First-principles data

Within r²SCAN+SOC, ordered In0.5Ga0.5As0.5Sb0.5 [P3m1] (on the lattice of InGaPSb) is found to have an electronic density of states near the Fermi level (within about 0.2 eV) of 0.067 states/eV per atom. Cu3AuS2 [R32] (+4.5% uniaxial strain along [0001]) was studied in DFT (r2SCAN), where its V/N equals 19.4 Å3/atom. Within DFT (r2SCAN), YTi2N3 [I4/mmm] is found to have a V/N of 11.3 Å3/atom. monoclinic Ba2BiTaO6 was studied in SCAN, where its electron effective mass equals 0.48 mₑ.